formula & space group & system & method & remark & result \\
\hline
C at an interstitial site near the interface of nitrided SiO₂ on 4H-SiC(112̄0) & - & 4H-SiC side of interface 2, 0.9 Å deep, C_1Si_2 in the +2 state, Si_4 in the -2 state & HSE06 hybrid DFT & one site in one model; the defect moves or rebonds away from this site; this method missed its lab check & C1̄3 Fermi-contact coupling constant of the atom with the highest spin density, charge state -1 50.3 MHz \\
the reaction CH3CH2I* → CH2CH2I* + H* on Pt(111) & - & - & rev-vdW-DF2 & this method missed its lab check; further bonds break past the saddle & Ea from the adsorbed reactant 0.26 eV; ETS − E(gas-phase reactant) -0.95 eV \\
3R-MoS2 & R3m & Li on Mo's site & HSE06 hybrid DFT & - & nearest-neighbor Li-S distance (charge state 0) 2.47 Å; displacement of Li from the lattice site in charge state 0 0.06 Å; nearest-neighbor Li-S distance (charge state -1) 2.47 Å; displacement of Li from the lattice site in charge state -1 0.02 Å; nearest-neighbor Li-S distance (charge state -2) 2.46 Å; displacement of Li from the lattice site in charge state -2 0.04 Å \\
Sb on Si's site near the interface of SiO2 on Si(001) (model 3) & - & at a depth of 1.2 Å in amorphous SiO₂ from interface 2, 4-fold coordinated by O & HISS & one site in one model; includes a wider rearrangement of the stack; not converged with the cell's size; the same calculation in HSE06 missed its lab check & Hubbard U of the defect level, U_eff, with q = 0 as the middle charge state 0.47 eV \\
Sc in place of Al paired with a vacancy of N at the 180° domain wall on (21-30) in wurtzite AlN & - & an IDB* with a kink every 2½ cells, whose step moves those kinks, charge +1, defect at (0.333, 0.667, 0) and (-0.333, 0.333, 0) of the non-polar parent's cell, one defect per 123 Å² of wall & LDA on r²SCAN+rVV10 geometries & not checked against measurements & energy barrier for moving the defect-free domain wall over the same wall area 1.448 eV \\
zircon-type ZrSiO₄ & - & Ru_{Zr} defect & r²SCAN with HSE06 band edges & - & most positive stable charge 2 e \\
C-type yttrium(III) oxide & - & N_{O}–Si_{Y}, charge +3, C1 symmetry, local vibrational mode: the highest of 5, mainly a stretch of O-N & RPBE at r²SCAN's lattice & its lab check passed, but had no case like this & ν_harm 952 1/cm \\
α-cristobalite SiO2(101) with 4.9 single silanols per nm² & - & band of the C-C stretch of CH bonded to two C and Ru (mixed with the bend of CH bonded to two C and Ru; scissor of CH2 bonded to C and Ru; one mode per cell) at the reacting site after the step O-H* + Ru(EtCp)(dmpd) → O-Ru(dmpd)* + EtCpH (dmpd = 2,4-dimethylpentadienyl), 1.6 nm² cell & DFT (PBEsol) & not checked against measurements; the product may have lower forms & out-of-plane IR intensity per cell 0.8 km/mol \\
(011̄2)-oriented InF₃ surface & - & reaction In(en)* + 3 F* → In vacancy + InF3(en)(g) (en = ethylenediamine) at a top In atom (originally bonded to 6 F), in-plane supercell area: 1.17 nm2 & rev-vdW-DF2//r²SCAN+rVV10 & not checked against measurements & desorption energy of the etching product 4.70 eV \\
SiH₂CH₃ on NiSi(111) (Ni/Si termination) precovered by 1-dimethylamino-2-propoxide at 1.9 per nm² & - & 1.54 nm² cell, dmap: 1-dimethylamino-2-propoxide & rev-vdW-DF2 & this method missed its lab check on clean surfaces; the layer has a lower arrangement that the search missed & energy of formation from CH₄(g), SiH₄(g) and H₂(g) -0.64 eV \\
diamond cubic Si & Fd-3m & Bi on Si's site next to C on Si's site, charge 0, spin 1/2, about C3v symmetry, nucleus: Si with 3 Si at 2.33 to 2.34 Å and 1 Bi at 2.65 Å, 4.42 Å from the atom with the most spin, mean of 3 alike & PBEsol on HSE06 geometries & - & atomic spin population (Voronoi partitioning) 0.070 electrons \\
wurtzite AlN & P63mc & B on Al's site next to S on N's site, charge 0, spin 1/2, about Cs symmetry, nucleus: Al with 4 N at 1.86 to 1.90 Å, 4.81 Å from the atom with the most spin, mean of 2 alike & PBEsol on HSE06 geometries & this charge is never the stable one & ²⁷Al CQ 2.15 MHz; atomic spin population (Voronoi partitioning) 0.006 electrons \\